SevenNet-l3i5 (machine-learned potential) gives MnCdSb2S2 [Pm, monoclinic] a lowest q = 0 optical phonon frequency ν_opt (minus sign if imaginary) of 46.18 cm-1.
SevenNet-l3i5 (machine-learned potential) gives NaAgH2O2 [Pm, monoclinic] a lowest q = 0 optical phonon frequency ν_opt (minus sign if imaginary) of -169.4 cm-1.
DFT (LDA) gives CaGaGeH [P3m1, trigonal] (+1% biaxial strain in the (0001) plane) a lowest q = 0 optical phonon frequency ν_opt (minus sign if imaginary) of 150.5 cm-1.
PET-OMat-S (machine-learned potential) gives MgAlPO5 [P21/c, monoclinic] (+1.12% shear strain between [010] and [001]) a lowest q = 0 optical phonon frequency ν_opt (minus sign if imaginary) of 82.38 cm-1.
DFT (r2SCAN) predicts that delafossite CuInO2 (+1.5% biaxial strain in the (0001) plane) has a lowest q = 0 optical phonon frequency ν_opt (minus sign if imaginary) of 127.4 cm-1.
SevenNet-0 (machine-learned potential) gives MgSnZn2O4 [P-42m] a lowest q = 0 optical phonon frequency ν_opt (minus sign if imaginary) of 85.46 cm-1.
PET-MAD-S 1.6 (machine-learned potential) predicts that TlHgCl3 [Pm-3m, cubic] has a lowest q = 0 optical phonon frequency ν_opt (minus sign if imaginary) of -38.51 cm-1.
PET-OMat-S (machine-learned potential) predicts that NbSiC2 [P3m1, trigonal] has a lowest q = 0 optical phonon frequency ν_opt (minus sign if imaginary) of 29.83 cm-1.
MACE-MPA-0 (machine-learned potential) predicts that Mn2SeTe [R3m, rhombohedral] (remark: not the ground state) has a lowest q = 0 optical phonon frequency ν_opt (minus sign if imaginary) of 40.07 cm-1.
DFT (PBE) predicts that GeSi3 [P3m1, trigonal] (+2.4% biaxial strain in the (0001) plane, other dimensions held) has a lowest q = 0 optical phonon frequency ν_opt (minus sign if imaginary) of 88.89 cm-1.
DFT (PBE) gives CdZnSSe [Pmm2, orthorhombic] (+2% biaxial strain in the (010) plane) a lowest q = 0 optical phonon frequency ν_opt (minus sign if imaginary) of 59.01 cm-1.
DFT (PBE) predicts that TaVN2 [Pmm2, orthorhombic] has a lowest q = 0 optical phonon frequency ν_opt (minus sign if imaginary) of 236.2 cm-1.